DFT results

crystal & symmetry & system & functional & remark & result & measured \\
\hline
AlCHf2 & No. 160 & - & PBEsol & - & lowest zone-centre optic mode frequency (negative when imaginary) 140.1 cm^-1; phonon-limited basal-plane resistivity at room temperature 11.63 μΩ cm; phonon resistivity ρ_ph parallel to c at room temperature 111.7 μΩ cm; λ 0.207; electron mean free path (EMFP) at room temperature 13.06 nm & - \\
Ag2UO4 (silver uranium oxide) & No. 139 & - & MACE-MPA-0 (machine-learned potential) & without LO-TO splitting & highest optical phonon frequency at Γ 657 cm^-1 & - \\
antiperovskite tetramanganese nitride & No. 221 & at 3 gigapascals & HSE03 & - & magnetization M 3.06 μB/atom & Mn4N (Pm-3m) at ambient pressure: saturation moment per atom = 0.2 μB (0 K) \\
NaAlS2 (sodium aluminum sulfide) & No. 15 & - & PET-OMat-S (machine-learned potential) & - & polycrystalline shear modulus in the Voigt-Reuss-Hill approximation 12.37 GPa; isotropic Young's modulus in the Voigt–Reuss–Hill (VRH) scheme 30.45 GPa; maximum phonon frequency at Γ (simulation cell) 497.4 cm^-1; Poisson's ratio from the Hill-averaged bulk and shear moduli 0.231; polycrystalline longitudinal elastic wave velocity v_l 4.154 km s⁻¹; shear sound speed (polycrystalline) 2.457 km s⁻¹ & - \\
ordered Ba0.5Sr0.5Te & No. 123 & +2% strain along the [001] axis, no transverse cell relaxation & r2SCAN & - & calculated direct band gap 2.082 eV & - \\
Ba-Cu-Au compound Ba2CuAu & No. 194 & +0.75% [1-100] uniaxial strain & r2SCAN & - & lowest zone-centre optic mode frequency (negative when imaginary) 10.44 cm^-1 & - \\
C2SiZr & No. 156 & - & PBEsol on HSE06 bands + spin-orbit coupling & - & μ_p at room temperature (isotropic average) 120.7 cm²/(V s); hole mobility within the (001) plane at room temperature 178.2 cm²/(V s); hole mobility at room temperature averaged over directions in the strained plane 178.2 cm²/(V s) & - \\
2H-SiC & P63mc & +2.4% biaxial strain in the (11-20) plane & GFN1-xTB (tight binding) & - & strain energy E_s 18.09 meV per atom; average in-plane stress (σ_xx + σ_yy)/2 (tensile > 0) 10.37 GPa & - \\
AsAuO2Ti4 & No. 187 & - & PBEsol & - & electrical resistivity at 300 K 82.6 μΩ cm & - \\
SrPd2As2 (strontium palladium arsenide) & No. 69 & - & PBEsol+DMFT & - & largest lasting magnetic moment of any d shell in the paramagnetic regime 0.017 μB; highest instantaneous on-site magnetic moment of the d electrons 0.703 μB; ratio of the quasiparticle effective mass to the band mass 1.021 & - \\
ordered Hf0.25Ti0.75Sn2 & No. 89 & - & optPBE-vdW & - & mean atomic volume 23.8 Å3/atom & - \\
barium disulfide & No. 71 & - & LC-ωPBE & - & calculated direct band gap 7.861 eV & - \\